DFT results

At the r²SCAN level, hexagonal C1 Sc1 Te1 Y1 (P6₃mc) shows a density of states N(E) averaged over approximately E_F ± 0.2 eV of 0.157 states/eV per atom, a polycrystalline shear modulus in the Voigt-Reuss-Hill approximation of 59.80 GPa, an isotropic Young's modulus in the Voigt–Reuss–Hill (VRH) scheme of 149.0 GPa, a second-order elastic constant C11 of 162.0 GPa, a second-order elastic constant C12 of 62.65 GPa and a second-order elastic constant C13 of 59.40 GPa. At the GGA-PBEsol level, MnFe2Ni (P4/mmm) (remark: doubtful) shows a second-order elastic constant C12 of 21.93 GPa, a second-order elastic constant C13 of 151.5 GPa, a second-order elastic constant C33 of 323.5 GPa, a second-order elastic constant C44 of 171.6 GPa, a largest local magnetic moment (spin contribution) of 1.823 Bohr magnetons and a ν_H of 0.248. According to HSE, La2Si2O7 (C2/m) has a calculated E_gap of 6.31 eV. According to EAM (force field), monoclinic Co1 Cu3 Fe2 (Pm) (under 4 GPa) has a V/N of 11.6 Å³/atom.